First-principles data

Compound & Space group & Case & experiment & Method & Remark & Result \\
\hline
CoSbS & P213 & no spin & CoSbS (ullmannite type, high-pressure modification, P213): density 7.08 g/cm³ (298 K, X-ray density) & PBE & - & density ρ 7.07 g cm⁻³; cohesive energy 3.94 eV atom⁻¹ \\
Sm2MgCu2 & P4/mbm, no. 127 & - & - & r²SCAN & 4f moments left out & magnetic moment 0.0 Bohr magnetons per atom \\
hexagonal BiPtK & P6$_3$/mmc, hexagonal & no spin & - & HSE06 & - & formation energy -0.2 eV atom⁻¹ \\
orthorhombic TiCs$_2$S$_3$ & Cmcm, orthorhombic & - & - & r2SCANh & - & calculated smallest direct gap 2.25 eV; density ρ 3.61 g cm⁻³; energy relative to competing phases -71 meV atom⁻¹ \\
monoclinic AlScCs$_2$S$_4$ & C2, monoclinic & - & - & HSE06 & - & calculated smallest direct gap 4.07 eV \\
Na4SrSeI4 & I4/mmm & - & - & r²SCAN & - & magnetic moment 0.0 Bohr magnetons per atom \\
rhombohedral Ni$_3$Cd$_2$F$_{15}$ & R3, rhombohedral & - & - & r2SCAN+U & - & magnetic moment 0.1 Bohr magnetons per atom \\
orthorhombic AgCs$_2$P & Cmcm, orthorhombic & - & - & r²SCAN & - & magnetic moment 0.0 Bohr magnetons per atom \\